an interstitial Au in organosilicate glass (SiCOH) with a methyl-to-Si ratio of 1 (ground-state site in each structural model, averaged over models) was studied in PBEsol on r2SCAN geometries (remark: not checked against measurements; the glass is a bond-switching model), where its transition level ε(+1/0) measured from the VBM equals 2.35 eV and its transition level ε(0/-1) measured from the VBM equals 2.77 eV.
Within optB88-vdW//rev-vdW-DF2, the reaction CH3CH2I* → CH2CH2I* + H* on Mo(110) precovered with 10.7 F per nm² (1.12 nm² cell) (remark: the same calculation in rev-vdW-DF2 missed its lab check on clean surfaces' barriers; the layer rearranges into a higher form than its reference, and a lower one may exist; an adsorbed state may be short-lived; the layer has a lower arrangement that the search missed; the barrier may be too high, as the path starts above the reactants' lowest state) is found to have an Ea,rev (from separately adsorbed products) of 1.05 eV.
An O atom (bonded to 3 Ga; 2.77 Å from the defect) at an O vacancy (charge 0; the missing O was bonded to 3 Ga; nearest metals Ga at 1.5 Å, Ga at 1.6 Å, Ga at 2.1 Å, Ga at 3.2 Å and Ga at 3.4 Å) in a-Ga2O3 was studied in r2SCAN meta-GGA (remark: not checked against measurements; a learned potential made the glass; with the core hole its sign may differ), where its initial-state O 1s core-level binding energy shift relative to the O average in the defect-free film equals 0.11 eV and its O 1s binding energy shift without final-state effects, relative to the same atom in the absence of the defect equals 0.09 eV.
a shorted capacitor of polar (Pca21) Hf0.5Zr0.5O2 (001) between Ti-ended TiN(111) electrodes (8 cation planes thick, ordered alloy, rock-salt TiN strained to fit the film, abrupt single-domain model, polarization counted from cubic fluorite, with 1/2 O removed and 1/2 N added for each outermost cation at its top interface, polarized toward the top interface) was studied in r2SCAN+rVV10 (remark: not checked against measurements; the film became distorted at an interface), where its out-of-plane polarization at the film center normalized to the bulk value equals 93 %.
The recoil ejection of H from the surface of clean Ge(100)-p(2×2) (buckled dimers) + 1.6 HF/nm² (T = 0 K, cell area A = 1.28 nm², outward recoil ⊥ surface, H bound to 1 surface Ge, height −0.15 Å relative to the topmost atom) was studied in r2SCAN molecular dynamics (remark: this method missed its lab check on differences between elements' cohesive energies; from the kinematics of one elastic head-on hit from behind, so not a sputtering threshold), where its He ion energy at which the maximum energy transfer equals the threshold recoil energy equals 4.98 eV, its Ne ion energy at which the maximum energy transfer equals the threshold recoil energy equals 17.7 eV, its Ar ion energy at which the maximum energy transfer equals the threshold recoil energy equals 33.3 eV, its Kr ion energy at which the maximum energy transfer equals the threshold recoil energy equals 68.1 eV, its Xe ion energy at which the maximum energy transfer equals the threshold recoil energy equals 106 eV and its critical electron-beam energy for recoil ejection equals 1.47 keV.
a silicon vacancy (V_Si) in the vicinity of the Si(111)-Si3N4 interface (0.7 Å into the Si from interface 1, at a site bonded to 1 N + 3 Si, Fermi level at the VBM of Si, against Si) was studied in r2SCAN meta-GGA (remark: one site in one model; a nearby site is lower; a lower state of another sort isn't counted; not checked against measurements), where its E_f (q = 0) equals 3.73 eV and its E_f (q = -1) equals 4.31 eV.
Within rev-vdW-DF2, an ordered monolayer of the carboxylic acid C12H24O2 (R-COOH → RCOO* + ½ H2, R = undecyl) on adsorbate-free Ni(111) surface (coverage 4.81 molecules nm⁻², 1 per surface cell) (remark: this kind of calculation missed its lab check; such tilts were far too large) is found to have an inclination of the molecular tails to the surface normal of 35 degrees.
Within DD-RSH-CAM, Cd_Hf in HfZrO4 (HZO) (P2_1, No. 4) (ordered phase of the alloy) is found to have a transition level ε(0/-2) measured from the VBM of 1.88 eV and a transition level ε(0/-2) measured down from the CBM of 4.84 eV.
The (Zn_Ga–Be_Ga) defect complex in GaN (gallium nitride) (total magnetization (μB): 0 for q = 0, 1 for q = -1) was studied in HISS (remark: one charge is never the lowest (negative U); a lower electronic state was found; such values missed their lab check), where its Franck–Condon relaxation energy in charge state 0 after a vertical transition from charge state -1 equals 1.33 eV.
The reaction Al(OH)2* + F* + H2O(g) → Al(OH)3* + HF(g) at the added Al atom (originally bonded to 5 F) on α-AlF3(01-12) with a single AlF3 ad-unit (1.92 nm² surface cell) was studied in RPBE//r2SCAN+rVV10 (remark: not checked against measurements; a state is an ion pair, not a neutral adsorbed molecule), where its ligand uptake energy (negative = exothermic) equals 0.15 eV.
P at a vacancy trap on the Al sublattice of RhAl (rhodium aluminide) (Pm-3m, No. 221) was studied in r2SCAN+rVV10 on rescaled r2SCAN geometries (remark: not checked against measurements; the small cell strains the interstitial, raising its energy), where its log₁₀ cv for 50% P trapping at 100 °C (cv in vacancies per host atom) equals -72.6, its log₁₀ cv for 50% P trapping at 400 °C (cv in vacancies per host atom) equals -40.3 and its log₁₀ cv for 50% P trapping at 800 °C (cv in vacancies per host atom) equals -25.3.
F on O's site next to a vacancy of Ge in α-quartz GeO2 (P3121) (charge -3) was studied in r2SCAN meta-GGA, where its Bader effective charge of an individual Ge atom at a distance of 4.4 Å from the defect center equals 2.50 e, its Bader effective charge of an individual Ge atom at a distance of 4.5 Å from the defect center equals 2.49 e, its Bader effective charge of an individual O atom at a distance of 4.5 Å from the defect center equals -1.23 e, its Bader effective charge of an individual O atom at a distance of 4.6 Å from the defect center equals -1.24 e, its O Bader charge averaged over 3 atoms located 4.8 Å from the center of the defect equals -1.27 e and its Bader effective charge of an individual O atom at a distance of 5.0 Å from the defect center equals -1.28 e.
Within HSE06-D3(BJ)//r2SCAN+rVV10 with a ωB97M-V cluster correction, the reaction Ge-O-H* + ZrCl4 → Ge-O-ZrCl3* + HCl (next cycle's ligand exchange; following O-H* + GeCl4 → O-GeCl3* + HCl and then O-GeCl3* + H2O → O-GeCl2(OH)* + HCl and then O-GeCl2(OH)* + H2O → O-GeCl(OH)2* + HCl and then O-GeCl(OH)2* + H2O → O-Ge(OH)3* + HCl; the grafted Ge is bonded to one O of the surface) on α-cristobalite SiO2(101) with a single-silanol density of 4.9 nm⁻² (1.63 nm² supercell) (remark: r2SCAN+rVV10 missed its lab check on barriers; a lower path may exist) is found to have an E(TS) − E(adsorbed reactants) of 1.13 eV, an ETS relative to the separated reactants of -0.64 eV, a reverse activation energy relative to the adsorbed products of 0.35 eV and an overall ΔE‡ including the desorption step (greatest rise from any state to any that follows it) of 1.28 eV.
A surface Al atom (bonded to 3 O, and to O of the adsorbate; 0.6 Å below the adsorbate-free surface's top heavy atom) beside reacted MeOH (split into CH3O (on Al) and H (on O)) on bare a-Al2O3 (coverage 0.90 × 10¹⁴ cm⁻²) was studied in r2SCAN on r2SCAN+rVV10 geometries (remark: one small patch, and a learned potential made the glass; other products may be lower), where its Bader charge on Al in the ground state equals 2.48 e and its Bader charge on core-ionised Al, counting the hole's positive charge equals 2.96 e.
the dissociation step *Ir(CH2CH)(C2H4) → *Ir(C2H4) + *CH2CH on the (100) facet of Ir was studied in RPBE//rev-vdW-DF2 (remark: this method puts whole depositions too far uphill), where its energy change of the surface reaction, each species adsorbed on its own equals -0.16 eV.
the aqueous reaction Ti(OH)3-NHTi(OH)3 + F⁻ (Ti–N cleavage, cluster model of an oxidized Ti nitride surface) (3 additional explicit water molecules, 1 M etchant, pathway in which the metal first binds the incoming group) was studied in ωB97M-V/SMD//B3LYP-D4 (remark: this method missed its lab check; the metal has fewer neighbors than in many solids, so may react far more easily than its film; the metal may hold too few waters; ωB97M-V's barriers on metals are below measured ones; forms with a further bridge, which can be much lower, were left out), where its gas-phase electronic contribution to the activation free energy at 25 °C equals 18.4 kJ/mol, its ΔΔG‡_solv (continuum model, 25 °C) equals 16.9 kJ/mol, its ZPE contribution to ΔG‡ at 25 °C equals -9.8 kJ/mol, its thermal enthalpy term ΔH‡_therm of the Gibbs energy of activation at 25 °C equals -0.1 kJ/mol and its entropy correction (-TΔS) to the Gibbs activation energy at 25 °C equals -0.6 kJ/mol.
Y migration by the vacancy mechanism in W (Im-3m) (on W's site, paired with a vacancy of W) was studied in r2SCAN meta-GGA (remark: not checked against measurements), where its activation energy for migration in three dimensions equals 2.12 eV, its maximum saddle-point energy of the dopant-moving jumps, with the lowest dopant–vacancy pair as zero equals 0.43 eV and its Eb(solute–vacancy), with Eb > 0 for attraction equals 0.65 eV.
The etch step (*Ge)(*GeH)(*Si)SiH + H2O2(g) → (*GeH)(*Si)SiH(OH) + *Ge(OH) (H2O2 breaking the Si-Ge back bond) on H-covered Si0.5Ge0.5(100) surface (2×1, 1 H on each dimer atom) (initial d(Si–H) = 1.49 Å, d(Si–Si) = 2.36 Å, d(Si–Ge) = 2.40 and 2.45 Å at the reacting Si, 2.40 Å bond cleaved, 1.22 nm² supercell) was studied in r2SCAN+rVV10 (remark: one random arrangement of the alloy), where its post-reaction outward dipole of the simulation cell minus that of the pre-reaction surface (any gas-phase product excluded) equals 0.07 e Å.
Within HSE06 on r2SCAN geometries, an O atom (neighbours Zn at 1.91 Å (which has 4 O), Zn at 2.00 Å (4 O), In at 2.15 Å (5 O), In at 2.27 Å (4 O); 2.49 Å from the defect) at an O vacancy with one H 3.9 Å away (charge 0; as H on metal; the missing O was bonded to 1 In and 3 Zn; the metals nearest to the vacant site are In at 1.9 Å, Zn at 1.9 Å, In at 2.4 Å, In at 2.6 Å and Zn at 3.2 Å) in amorphous In-Zn mixed oxide with a molar In-to-Zn ratio of 1:2 (remark: a learned potential made the glass; it may ionize in a larger cell; this form is never the stable one in HSE06) is found to have an atomic s spin population ρs in the PAW sphere of 0.008 electrons and a np↑ − np↓ within the atomic PAW sphere of 0.070 electrons.
Within r2SCAN meta-GGA, Si-site Hf at a full 60° dislocation in Si (silicon) (Fd-3m, No. 227) (Burgers vector 1/2⟨110⟩, line along ⟨110⟩, glide plane (111), core structure: glide set, with a 5/7 ring and its core atoms paired along the line, one defect per 15.4 Å of line) (remark: this method missed its lab check; the clean dislocation would itself be charged) is found to have a dislocation binding energy of the defect with charge 0, positive if attractive of 1.51 eV.
Within r2SCAN ΔSCF, a metal with a share of the trapped electrons at interstitial H (charge -1; with two electrons trapped on metals) in amorphous In-Ga-Zn oxide (In:Ga:Zn = 1:1:4) (remark: not checked against measurements; a learned potential made the glass; without the cell's charged background, about 0.2 eV higher per unit of positive charge; most sites may ionize in a larger cell; some sites aren't minima in HSE06; some sites include a lasting rearrangement of the glass; most sites are probably less stable than at charge +1) is found to have an average Ga 2p chemical shift at 5 gallium sites from the mean gallium binding energy in the defect-free film of -0.61 eV, a lower end of the range of Ga 2p binding-energy shifts ΔEb at 5 Ga sites (zero at the Ga mean of the film without defects) of -1.20 eV and a Ga 2p core-level binding energy shift relative to the Ga average in the defect-free film (maximum over 5 sites where the atom is Ga) of 0.00 eV.
Within ωB97X-D3(BJ), the transition state of the gas-phase ligand exchange PtH2(CH3)Cp + AlH3 → PtH3Cp + AlH2(CH3) (elementary reaction 1 of 2 in the spin-singlet route) is found to have an absolute frequency of the imaginary mode of 405 cm-1, a bond length d_Pt–Al of the additional bond between the two reacting species of 2.70 Å, a MBO of the extra Pt–Al bond between the two reactants of 0.30 and a Hirshfeld partial charge summed over the first reactant's atoms of 0.24 e.
Within HSE06 hybrid DFT, As_In defect near the interface between HfO2 and In-terminated InAs(001) (in InAs, 0.9 Å from HfO2/InAs interface 2, lower cation-terminated InAs(001) face, site coordinated by 2 As and 2 O) (remark: one site in one model; this method missed its lab check) is found to have an effective correlation energy U_eff at charge state +1 of -0.26 eV.
Within r2SCAN+rVV10, AlN(0001), with three F for every four top Al atoms, after replacing 2.0 N per nm² by 3 F each (1.00 nm² cell) (remark: a rebuilt layer, which a real surface needn't reach; the polar slab has an unscreened field) is found to have a vacuum level offset between the modified and unmodified surfaces (modified minus unmodified), referenced to the bulk-like region of the slab of -0.44 eV.
the reaction Rh(acac)3* → Rh(CH3C(O)CHC(CH2)O)(acac)2* + H* on Rh(211) precovered with 11.2 B per nm² (1.78 nm² cell, acac: acetylacetonate) was studied in rev-vdW-DF2, where its breaking C-H bond distance at the TS equals 1.79 Å, its magnitude of the imaginary vibrational wavenumber at the saddle point, slab kept rigid equals 289 cm-1, its net adsorbate charge at the transition state from Bader analysis equals -0.85 e and its zero-point energy correction to the forward activation energy equals -0.16 eV.
the second intermediate in the aqueous cleavage of the Ge-H bond of GeH2(GeH3)-H (a cluster model of germanium) by NH2O⁻ (3 further explicit waters, etchant at 1 mol/L, associative path; at this point: with the bond broken and a new group on the center) was studied in ωB97M-V/SMD//B3LYP-D4, where its q_IAO(central Ge) equals 0.68 e, its IAO charge on the leaving H equals -0.59 e and its Wiberg bond order of the new Ge–O bond equals 0.67.
The band of the rock of CH3 bonded to Si (mixed with the antisymmetric Si-C stretch of CH3 bonded to Si; the 2nd highest in wavenumber of 3 such; 2 modes per cell) at the reacting site after the step SiMe3(NMe2) → SiMe3* + NMe2* on bare InAs(110) (1.6 nm² cell) was studied in r2SCAN+rVV10 (remark: the product may have lower forms), where its portion of the band attributable to the stated motion equals 46 %.
Within DFT (PBEsol), Pca2₁ ZrO2 with Ba on 6.25% and Ta on 12.5% of the cation sites (zero stress, single Zr26Ta4Ba2O64 SQS, homogeneous polarization switching via the tetragonal phase) (remark: the same calculation in r2SCAN+rVV10 missed its lab check; real films switch at far lower fields) is found to have an intrinsic coercive field from the maximum slope of the switching path, forward of 9.5 MV/cm and an intrinsic Ec from the steepest slope of the path (backward) of 10.3 MV/cm.
the dissociation step *Co(PF3)3 → *Co(PF3)2 + *PF3 on the (0001) facet of Co was studied in harmonic transition-state theory on r2SCAN+rVV10//rev-vdW-DF2 (remark: the same calculation in rev-vdW-DF2 missed its lab check on barriers; a bond is so stretched that an adsorbate may be little more than its pieces; a ligand is bound by another atom than usual; its magnetic state may differ from rev-vdW-DF2's), where its base-10 logarithm of the forward reaction rate constant in s⁻¹ at 200 °C equals 8.0, its base-10 logarithm of the forward reaction rate constant in s⁻¹ at 300 °C equals 8.7, its base-10 logarithm of the forward reaction rate constant in s⁻¹ at 400 °C equals 9.3 and its log10 of the reverse rate coefficient in s⁻¹ per surface site at 300 °C, for unit coverages of the reacting species equals 8.5.
perovskite (SrHfO3)_8 containing 1 substitutional Ge at Hf positions (unstressed R-3 structure) was studied in r2SCAN+rVV10 (remark: not checked against measurements; functionals give different space groups), where its maximum deviation of oxygen from its ideal crystallographic position equals 0.48 Å.
Within DFT (PBEsol), randomly placed Sb atoms on Si sites in CoSi2 (Fm-3m) (2.9 per 100 lattice sites, or 4% of the Si sites) is found to have a shortest Sb–Sb distance of 2.86 Å, a shortest Sb–Co distance of 2.38 Å, a shortest Sb–Si distance of 2.70 Å, a shortest Co–Co distance of 3.59 Å, a shortest Co–Si distance of 2.23 Å and a shortest Si–Si distance of 2.52 Å.
Within PBEsol ΔSCF on r2SCAN+rVV10 geometries, an F atom (bonded to S, and to Hf of the surface) of intact adsorbed SF6 on clean (001) face of HfO2 in the monoclinic phase (coverage 0.95 × 10¹⁴ cm⁻²) (remark: its lab check passed, but had no case like this; the surface is metastable, as it has a lower form) is found to have a F 1s BE (vs. E_vac of the adsorbate-free surface, one-point calibration to experiment) of 694.14 eV.